Computed values

[r2SCAN on HSE06 geometries] α-quartz SiO2 (P3221), B on Si's site next to Ga on Si's site, charge -1, spin 1/2, about C1 symmetry, nucleus: Si with 4 O at 1.60 to 1.62 Å, 3.56 Å from the atom with the most spin: Voronoi spin population of the atom = 0.001 electrons
[PBEsol on HSE06 geometries] diamond cubic Si (Fd-3m), N on Si's site next to a vacancy of Si, charge 0, spin 1/2, about Cs symmetry, nucleus: Si with 3 Si at 2.36 to 2.48 Å, 3.65 Å from the atom with the most spin, mean of 2 alike: Voronoi spin population of the atom = 0.036 electrons
[PBEsol on HSE06 geometries] 4H-SiC (P63mc), B on C's site, 4H polytype, charge +1, spin 1, on the quasi-cubic site of C, about Cs symmetry, nucleus: Si with 3 C at 1.87 to 1.88 Å and 1 B at 2.01 Å, 2.01 Å from the atom with the most spin (remark: the ground state is unsure): Voronoi spin population of the atom = 0.063 electrons
[PBEsol on HSE06 geometries] sinoite (disilicon dinitride oxide), defect pair of a H interstitial defect and substitutional C on the N site, charge -1, spin 1/2, about C1 symmetry, nucleus: Si with 1 O at 1.64 Å, 2 N at 1.73 to 1.74 Å and 1 C at 1.78 Å, 2.44 Å from the atom with the most spin (remark: this charge is never the stable one): Voronoi spin population of the atom = 0.027 electrons
[DD-PBE0 on HSE06 geometries] β-trisilicon tetranitride, native Si interstitial, charge -1, spin 1/2, about Cs symmetry, nucleus: Si with 4 N at 1.83 to 1.84 Å and 1 Si at 2.28 Å, 2.28 Å from the atom with the most spin: Voronoi spin population of the atom = -0.002 electrons
[r2SCAN on HSE06 geometries] monoclinic hafnium(IV) oxide (No. 14), substitutional Sc on the Hf site, charge 0, spin 1/2, about C1 symmetry, nucleus: O with 3 Hf at 2.04 to 2.19 Å, 2.7 Å from the atom with the most spin (remark: a lower, rearranged state exists): Voronoi spin population of the atom = 0.072 electrons
[DFT-HSE06] zinc-blende InP (F-43m), O on P's site, charge 0, spin 1/2, about Td symmetry, nucleus: P with 4 In at 2.56 to 2.57 Å, 8.32 Å from the atom with the most spin, mean of 12 alike: Voronoi spin population of the atom = 0.006 electrons, N_s↑ − N_s↓ in the atom's PAW sphere = 0.001 electrons, site-projected net spin of p character (PAW sphere) = 0.003 electrons
[DFT-HSE06] zinc-blende Si0.5Ge0.5 (No. 216), H interstitial defect, an ordered alloy, charge 0, spin 1/2, about C3v symmetry, nucleus: H with 1 Si at 1.58 Å, part of the defect, 4.33 Å from the atom with the most spin (remark: this charge is never the stable one; probably depends on the cell's size; sensitive to the k-mesh): Voronoi spin population of the atom = 0.056 electrons, N_s↑ − N_s↓ in the atom's PAW sphere = 0.029 electrons
[r2SCAN on HSE06 geometries] wurtzite gallium mononitride, defect pair of a H interstitial defect and a F interstitial defect, charge +1, spin 1/2, about C1 symmetry, nucleus: F with 2 Ga at 1.88 to 1.91 Å and 1 N at 2.07 Å, part of the defect, 2.07 Å from the atom with the most spin (remark: a lower, rearranged state exists): Voronoi spin population of the atom = 0.094 electrons
[PBEsol on HSE06 geometries] cubic gallium monophosphide, H interstitial defect, charge 0, spin 1/2, about C3v symmetry, nucleus: P with 4 Ga at 2.36 Å, 5.96 Å from the atom with the most spin, mean of 3 alike (remark: this charge is never the stable one): Voronoi spin population of the atom = 0.013 electrons
[PBEsol on HSE06 geometries] hexagonal lanthanum sesquioxide, defect pair of a vacancy on the O sublattice and a vacancy on the O sublattice, charge +1, spin 1/2, on the O site with 6 La at a mean 2.73 Å and the O site with 4 La at a mean 2.39 Å, about Cs symmetry, nucleus: La with 6 O at 2.32 to 2.76 Å, 6.82 Å from the atom with the most spin, mean of 2 alike: Voronoi spin population of the atom = 0.067 electrons
[DFT-HSE06] zinc-blende gallium monoarsenide, defect pair of a vacancy on the Ga sublattice and substitutional N on the As site, charge -1, spin 1, about Cs symmetry, nucleus: Ga with 4 As at 2.44 to 2.47 Å, 2.44 Å from the atom with the most spin, mean of 2 alike: Voronoi spin population of the atom = 0.012 electrons, N_s↑ − N_s↓ in the atom's PAW sphere = -0.003 electrons, site-projected net spin of p character (PAW sphere) = 0.003 electrons, integrated d spin density inside the atomic PAW sphere = 0.007 electrons
[DFT-HSE06] hafnon (hafnium(IV) silicate), antisite Si on the Hf sublattice, charge -1, spin 1/2, about C1 symmetry, nucleus: Si with 3 O at 1.74 to 1.78 Å, part of the defect and with the most spin: Voronoi spin population of the atom = 0.618 electrons, N_s↑ − N_s↓ in the atom's PAW sphere = 0.274 electrons, site-projected net spin of p character (PAW sphere) = 0.146 electrons, integrated d spin density inside the atomic PAW sphere = 0.003 electrons